DFT results

amorphous Al2O3 with 7.2×10¹⁴ OH/cm², reaction OH* + APTES → C9H22NO3Si* + H2O (APTES = (3-aminopropyl)triethoxysilane), surface cell area 1.11 nm² by r²SCAN+rVV10 (remark: one patch of a glass that a learned potential made; the slab has a lower form) → length of the new Al-N bond in the product 1.79 angstrom
β-Si3N4(0001) surface with 6.0 NH2/nm² and 6.0 NH/nm², reaction Hf-N-H* + AlCl3 → Hf-N-AlCl2* + HCl (next cycle's ligand exchange; following N-H* + HfCl4 → N-HfCl3* + HCl and then N-HfCl3* + NH3 → N-HfCl2(NH2)* + HCl and then N-HfCl2(NH2)* + NH3 → N-HfCl(NH2)2* + HCl and then N-HfCl(NH2)2* + NH3 → N-Hf(NH2)3* + HCl; the grafted Hf is bonded to one N and two NH2 of the surface), 1.50 nm² supercell by r²SCAN+rVV10 → Al-N bond length of the newly formed bond in the product 1.81 angstrom